According to ωB97X-D3(BJ), the TS of the protolysis TiF4(g) + CH3C(O)OH(g) → Ti(CH3C(O)O)F3(g) + HF(g) (singlet path) has a H-F distance (forming bond) of 0.97 Å and a H-F Mayer bond order (forming bond) of 0.82.

According to DFT-r2SCAN, the Ag-doped (10-13)[1-210] symmetric tilt GB in hcp Ru (one solute atom per 0.67 nm²) (remark: this method missed its lab check) has a segregation energy from a substitutional site in bulk Ru (negative if bound) (most stable site) of -0.74 eV.

According to PBEsol on r2SCAN+rVV10 geometries, a freestanding rutile-type GeO2 (P42/mnm) nanosheet with (101) faces and a thickness of 6 cation layers (2×1 cell, with 2 HF taken up on each face per 46 Å² cell) (remark: not checked against measurements) has a surface energy (mean of both faces, relative to the crystal and free HF at 0 K) of 0.4 J/m2, an energy relative to the bulk rutile (P42/mnm) phase and free HF at 0 K of 85.4 meV per cation and an energy change from the bare film (per HF taken up, negative if favorable) of -1.811 eV.

At the harmonic transition-state theory on rev-vdW-DF2 level, the reaction MoO(acac)2(OH)* → MoO2(acac)2* + H* on Mo(321) (acac: acetylacetonate) (remark: this method missed its lab check on barriers; a lower minimum than the products' lies just after the saddle) shows a log10 of the backward rate constant in s⁻¹ (300 °C, per site at unit coverages) of 3.8.

According to DFT-PBEsol, the band of the rock of CH3 bonded to C (mixed with the twist of CH2 bonded to C and Ir; the higher in wavenumber of 2 such; one mode per cell) at the reacting site before the step Et* + H* → C2H6 (earlier: C2H6 dissociates at a bond to H) on uncovered (111) face of iridium (1.0 nm² cell) (remark: such values missed their lab check in r2SCAN+rVV10) has a harmonic wavenumber of 1167 cm-1.

According to PBEsol ΔSCF on r2SCAN+rVV10 geometries, an O atom (in C2H7O2Si; bonded to H and Si; donating an H bond to O) of the adsorbed product of the step O-SiMe(OMe)2* + H2O → O-SiMe(OH)(OMe)* + MeOH (earlier: SiMe(OMe)3 binds at O-H and loses OMe as MeOH) on am-SiO2 with a surface OH concentration of 4.1 per nm² (coverage 0.69 per nm²) (remark: not checked against measurements; one small patch, and a learned potential made the glass; the surface is metastable, as it has a lower form; the product may have lower forms) has a core-level O 1s binding-energy shift (relative to O bonded to 2 H in gaseous H2O) of -2.01 eV.

At the r2SCAN+rVV10 with HSE06 band edges level, silicon incorporated on the cadmium sublattice in sphalerite-type CdTe (with the pure elements as reservoirs) (remark: not checked against measurements) shows a formation energy with Fermi level in mid gap of 2.22 eV and a most stable charge with Fermi level in mid gap of 2 e.

According to rev-vdW-DF2 + harmonic transition-state theory, oxygen in-diffusion at Cu(111) (the most weakly bound atom of an adsorbed layer of 5.9 O atoms/nm² (3 per cell), with the others left on the surface, from its most stable site on the surface to that up to 2.15 Å deep) (remark: not checked against measurements; rough, as the saddle is mainly a motion of other atoms; the saddle leads to a state with another adatom moved) has a log10 of the rate constant in s⁻¹ (200 °C) of 1.1, a log10 of the rate constant in s⁻¹ (300 °C) of 3.2 and a log10 of the rate constant in s⁻¹ (400 °C) of 4.7.

At the RPBE//rev-vdW-DF2 level, Al(CH3)2Cl(ads) → Al(CH3)2(ads) + Cl(ads) on iPr-dad-precovered (1.2 nm⁻²) Al/Ni-terminated NiAl(110) (1.64 nm² cell, iPr-dad: 1,4-diisopropyl-1,4-diazabutadiene) (remark: the saddle has no imaginary mode on a rigid slab) shows an energy of the transition state relative to the gas-phase reactant of 0.32 eV.

According to r2SCAN+rVV10, the reaction O-AlMe2* + N2O → O-AlMe(OMe)* + N2 (oxidant's insertion; following O-H* + AlMe3 → O-AlMe2* + CH4; the grafted Al is bonded to one O and one OH of the surface) on α-Al2O3(0001), hydroxylated, 15.3 bridging OH groups/nm² (1.37 nm² cell) has a Al-O distance at the transition state (a bond that the reaction forms) of 1.95 Å, a C-O distance at the transition state (a bond that the reaction forms) of 2.25 Å, a Al-C distance at the transition state (a bond that the reaction breaks) of 2.16 Å, a O-N distance at the transition state (a bond that the reaction breaks) of 1.43 Å and a lower bound on the transition state's imaginary frequency of 692 cm-1.

According to harmonic transition-state theory on rev-vdW-DF2, OC(O)CC(O)O* → CC(O)O* + CO2* on Pt(111) (remark: this method missed its lab check on barriers) has a log10 of the forward rate constant in s⁻¹ (200 °C) of 6.1, a log10 of the forward rate constant in s⁻¹ (300 °C) of 7.4, a log10 of the forward rate constant in s⁻¹ (400 °C) of 8.4 and a log10 of the backward rate constant in s⁻¹ (300 °C, per site at unit coverages) of -3.1.

According to DFT-r2SCAN, vacancy-assisted diffusion of substitutional nitrogen on oxygen sites in cubic Y2O3 (Ia-3, No. 206) (path: the lowest for long-range travel, charge -1) (remark: a rival form or path lies close; not checked against measurements) has a migration volume (positive if pressure raises the barrier) of 1.4 Å³, a slope of the migration barrier with tensile biaxial strain in the (001) plane (minimum over orientations) of -45 meV/%, a slope of the migration barrier with tensile biaxial strain in the (001) plane (maximum over orientations) of 35 meV/%, a slope of the migration barrier with tensile strain under uniaxial stress along [110] (minimum over orientations) of -46 meV/% and a slope of the migration barrier with tensile strain under uniaxial stress along [110] (maximum over orientations) of 30 meV/%.

According to harmonic transition-state theory on RPBE//rev-vdW-DF2, the reaction SiH3Cl* → SiH3* + Cl* on Si-terminated CoSi2(111) precovered with 9.9 Cl per nm² (1.12 nm² cell) (remark: the layer has a lower arrangement that the search missed; the saddle has no imaginary mode on a rigid slab; the layer rearranges into a higher form than its reference, and a lower one may exist; may include a further rebuilding of the surface; DFT didn't follow the whole path) has a log10 of the reaction probability per collision from the gas (300 °C, if the layer doesn't block it) of -52.4.

At the r2SCAN ΔSCF level, a Zn atom (neighbours O at 1.88, 1.91, 2.03 and 2.17 Å; nearest metal In at 3.05 Å; 3.6 Å from the defect) at an O vacancy (charge +2; the missing O was bonded to 3 In; nearest metals In at 2.1 Å, In at 2.5 Å, In at 2.8 Å, Zn at 3.0 Å and Zn at 3.3 Å) in amorphous indium-zinc oxide (2:1 In:Zn) (remark: not checked against measurements; a learned potential made the glass; includes a lasting rearrangement of the glass; without the cell's charged background, about 0.2 eV higher per unit of positive charge) shows a core-level Zn 2p binding-energy shift (relative to its element's mean in the defect-free film) of 0.08 eV.

According to r2SCAN-D4//ωB97X-D3(BJ), the gas-phase dissociative ionization e⁻ + CoCp(CO)(py) → CoCp(py) + CO⁺ + 2 e⁻ (py: pyridine) (remark: not checked against measurements; the double hybrid and the other functionals disagree; a ground state's spin is unsure) has a thermochemical threshold energy at 0 K of 15.28 eV.

According to DD-RSH-CAM, interstitial Mo in InAlP2 (P-4m2) (remark: a lower state may be missing; this method missed its lab check on levels) has a zero phonon line (hole capture at charge 0) of 1.31 eV, a relaxation energy (hole capture at charge 0) of 0.19 eV, a mean phonon energy (hole capture at charge 0) of 32 meV, a lower bound on the Huang Rhys factor (hole capture at charge 0) of 5.9, a classical barrier to nonradiative capture (hole capture at charge 0) of 1.68 eV and an emission peak if radiative (hole capture at charge 0) of 1.12 eV.

At the rev-vdW-DF2 level, the reaction SiH4* → SiH3* + H* on Ru/Si-terminated CsCl-type RuSi(110) precovered with 2.1 tmm per nm² (0.97 nm² cell, tmm: trimethylenemethane) (remark: this method missed its lab check on clean surfaces' barriers; it may split as it lands) shows an activation barrier from the adsorbed reactant of 0.31 eV.

At the HSE06 on r2SCAN+rVV10 geometries level, hexagonal wurtzite ZnO with 4.17% anion-site Se doping (stress-free, Zn48O46Se2 cell, uniform polarization reversal through the layered hexagonal structure) shows a calculated band gap (at the transition state) of 2.2 eV.

At the r2SCAN+rVV10 on r2SCAN geometries level, a single W impurity in carbon-doped silicon oxide (SiCOH) with 25% CH2 bridging (charge +1, Fermi level at mid-gap, mean over cells' lowest sites) (remark: not checked against measurements; the glass is a bond-switching model) shows a solution energy (against bulk W) of 5.62 eV and a solution energy (against a free W atom) of -2.74 eV.

According to ωB97M-V//ωB97X-D3(BJ), the gas-phase dissociative electron attachment e⁻ + PH(NEt2)2 → PH(NEt2) + NEt2⁻ (remark: not checked against measurements) has a thermochemical threshold energy at 0 K of 2.16 eV.

According to HSE06 on r2SCAN geometries, an O atom (bonded to 4 In at 2.16 to 2.21 Å) in amorphous indium-zinc oxide (1:2 In:Zn) (defect-free, quenched sample 3) (remark: such values missed their lab check; a learned potential made the glass; the sign means little, as η is near 1) has a quadrupole coupling C_Q of ¹⁷O of -1.18 MHz.

According to DFT-HSE06, a Si atom (bonded to 3 Si at 2.34 to 2.35 Å and 1 Ge at 2.38 Å; 4.6 Å from the defect's centre; 7.7 Å into the Si0.5Ge0.5 from the other interface) at interstitial H (charge -1; 7.9 Å into the Si0.5Ge0.5 from the interface) in a stack of fully strained Si0.5Ge0.5 on Si(001) (remark: one small model of the interface) has an intrinsic-atomic-orbital (IAO) charge of Si (ground state) of 0.01 e.

At the r2SCAN ΔSCF on r2SCAN+rVV10 geometries level, a C atom (in C4F5; bonded to 2 F and 2 C) of reacted octafluorocyclobutane (split into C4F5 (on N and Si) and 3 × F (on Si)) on bare β-Si3N4(0001) (coverage 0.67 per nm²) (remark: not checked against measurements; the surface is metastable, as it has a lower form; other products may be lower; less sure, as electrons probably drifted into a level that the hole pulls down) shows a core-level C 1s binding-energy shift (relative to C bonded to 2 F and 2 C in gaseous C4F8) of -1.79 eV and a final-state (screening) part of the C 1s shift (relative to C bonded to 2 F and 2 C in gaseous C4F8) of -2.33 eV.

According to DFT-r2SCAN, yttrium incorporated on the zirconium sublattice complexed with hydrogen at an interstitial site in HfZrO4 (Pc, No. 7) (polar orthorhombic phase, Hf and Zr in alternate (001) planes, charge -2) (remark: such values missed their lab check) has an initial-state O 1s binding-energy shift from the perfect crystal (one atom 1.9 Å from the defect's centre) of -0.50 eV, an initial-state O 1s binding-energy shift from the perfect crystal (one atom 2.0 Å from the defect's centre) of -0.53 eV, an initial-state O 1s binding-energy shift from the perfect crystal (one atom 2.3 Å from the defect's centre) of -0.37 eV, an initial-state O 1s binding-energy shift from the perfect crystal (one atom 2.5 Å from the defect's centre) of -0.04 eV, an initial-state O 1s binding-energy shift from the perfect crystal (one atom 2.8 Å from the defect's centre) of -0.51 eV and an initial-state O 1s binding-energy shift from the perfect crystal (one atom 3.1 Å from the defect's centre, the lower in value of 2 sorts there) of -0.26 eV.